{"formula": "HfTi₂C₃", "sg": "I4/mmm", "xc": "r²SCAN", "average DOS within approximately ±0.2 eV of the Fermi level [states/eV per atom]": 0.121}
{"formula": "YGa₂", "sg": "P6/mmm", "case": "(0001) in-plane biaxial strain of +2.4%", "xc": "r²SCAN", "average DOS within approximately ±0.2 eV of the Fermi level [states/eV per atom]": 0.459, "mean carrier speed at the Fermi energy [10⁵ m/s]": 6.229, "orientationally averaged unscreened plasma frequency [eV]": 5.045, "Drude plasma frequency for light polarized in the basal plane [eV]": 4.947, "Drude plasma energy ħω_p along the c axis [eV]": 5.236, "ρ × λ (directional average) [10⁻¹⁶ Ω m²]": 12.91}
{"formula": "Nb₂BAs", "sg": "P6₃/mmc", "case": "using the Nb₂CAs cell parameters", "xc": "PBE", "average DOS within approximately ±0.2 eV of the Fermi level [states/eV per atom]": 0.289}
{"formula": "hcp Y", "sg": "P6₃/mmc", "case": "(112̄0) in-plane biaxial strain of +0.75%", "xc": "PBE", "average DOS within approximately ±0.2 eV of the Fermi level [states/eV per atom]": 2.000, "mean carrier speed at the Fermi energy [10⁵ m/s]": 2.559, "strain energy [meV atom⁻¹]": 1.261, "mean biaxial stress (tension positive) [GPa]": 0.629}
{"formula": "RuGe₂", "sg": "I4/mmm", "xc": "r²SCAN", "average DOS within approximately ±0.2 eV of the Fermi level [states/eV per atom]": 0.691, "mean carrier speed at the Fermi energy [10⁵ m/s]": 4.695, "near-EF spin polarization [%]": -38.55, "highest spin magnetic moment among all atomic sites [μB]": 0.743}
{"formula": "Ti₂NbCN₂", "sg": "I4mm", "xc": "AM05", "average DOS within approximately ±0.2 eV of the Fermi level [states/eV per atom]": 0.310}
{"formula": "RuAl", "sg": "P6̄m2", "case": "using the RuCu cell parameters", "xc": "LDA", "average DOS within approximately ±0.2 eV of the Fermi level [states/eV per atom]": 0.697, "mean carrier speed at the Fermi energy [10⁵ m/s]": 5.773}
{"formula": "LaCu₂", "sg": "P6/mmm", "case": "[0001] axis strained uniaxially by +1.6%", "xc": "LDA", "average DOS within approximately ±0.2 eV of the Fermi level [states/eV per atom]": 0.584, "mean carrier speed at the Fermi energy [10⁵ m/s]": 5.604, "strain energy [meV atom⁻¹]": 0.940, "uniaxial tensile stress (negative in compression) [GPa]": 0.873}
{"formula": "α-Sn", "sg": "Fd3̄m", "xc": "PBE+D3(BJ)", "average DOS within approximately ±0.2 eV of the Fermi level [states/eV per atom]": 0.064}
{"formula": "NbSiC₂", "sg": "P3m1", "xc": "r²SCAN", "average DOS within approximately ±0.2 eV of the Fermi level [states/eV per atom]": 0.593, "mean carrier speed at the Fermi energy [10⁵ m/s]": 2.904, "G_Hill [GPa]": 95.02, "Young's modulus E in the Hill approximation [GPa]": 245.9, "elastic stiffness c11 [GPa]": 356.5, "elastic stiffness c12 [GPa]": 121.2}
{"formula": "TiMoGe₂", "sg": "P4mm", "xc": "PBEsol", "average DOS within approximately ±0.2 eV of the Fermi level [states/eV per atom]": 0.476, "mean carrier speed at the Fermi energy [10⁵ m/s]": 5.107, "G_Hill [GPa]": 91.40, "Young's modulus E in the Hill approximation [GPa]": 231.8, "elastic stiffness c11 [GPa]": 259.9, "elastic stiffness c12 [GPa]": 104.6}
{"formula": "TiTaRuAl", "sg": "P4mm", "xc": "PBEsol", "average DOS within approximately ±0.2 eV of the Fermi level [states/eV per atom]": 1.093, "mean carrier speed at the Fermi energy [10⁵ m/s]": 2.520, "G_Hill [GPa]": 65.44, "Young's modulus E in the Hill approximation [GPa]": 172.7, "elastic stiffness c11 [GPa]": 315.4, "elastic stiffness c12 [GPa]": 92.76}
{"formula": "α-Ti", "sg": "P63/mmc", "case": "-1.6% biaxial strain in the (0001) plane", "xc": "WC", "average DOS within approximately ±0.2 eV of the Fermi level [states/eV per atom]": 1.052, "mean carrier speed at the Fermi energy [10⁵ m/s]": 2.770, "strain energy [meV atom⁻¹]": 5.525, "mean biaxial stress (tension positive) [GPa]": -3.458}
{"formula": "LaPd2Ge2", "sg": "I4/mmm", "xc": "PBEsol", "average DOS within approximately ±0.2 eV of the Fermi level [states/eV per atom]": 0.559}
{"formula": "D022 VAl₃", "sg": "I4/mmm", "case": "(001) in-plane biaxial strain of +1%", "xc": "PBE", "remark": "doubtful", "average DOS within approximately ±0.2 eV of the Fermi level [states/eV per atom]": 0.210}
{"formula": "CaPd₂As₂", "sg": "I4/mmm", "xc": "PBE", "average DOS within approximately ±0.2 eV of the Fermi level [states/eV per atom]": 0.380}